Within GAM, the (11-20) surface of VMo2CrN4 [P3m1] (6.9 Å film) is found to have a density of states within about 0.2 eV of the Fermi level of 0.704 states/eV per atom.
Within HSE, the (101) surface of HfTa4Si3 [I4/mcm] (11.3 Å film) is found to have a density of states within about 0.2 eV of the Fermi level of 0.425 states/eV per atom.